First-principles data

## tetragonal CdZnTe2 (No. 122), cadmium self-interstitial (Cd_i)
r²SCAN+rVV10 with HSE06 band edges results
remark: further charges may be stable
unpaired electrons (charge +2): 0.00
unpaired electrons (charge +1): 1
unpaired electrons (charge 0): 0.00